Task: estimate the DFT (r2SCAN) result for Al substituting for Si in Ge3Si [P-6m2] (1 in 8).
Answer: unit cell dimension a 3.962 Å, c lattice constant 13.04 Å, ⟨d⟩ from the doped site to its 4 NNs 2.437 Å and relative change in volume per atom 0.698 %